DFT results

| crystal | system | functional | remark | Ga 2p3/2 binding energy (referenced to the vacuum level of the adsorbate-free surface, calibrated to one measured line) [eV] |
|---|---|---|---|---|
| bare amorphous InGaZnO4 | surface Ga atom (bonded to 3 O, and to F of the adsorbate; 1.7 Å below the adsorbate-free surface's top heavy atom; one of 2 alike) beside reacted NF3 (split into NO (with O from the slab, on O), F (on In and Zn) and 2 × F (on Ga)), coverage 0.86 per nm² | HSE06 ΔSCF on r2SCAN+rVV10 geometries | its lab check passed, but had no case like this; one small patch, and a learned potential made the glass; its calibration, in a metal, may not carry over; other products may be lower | 1123.01 |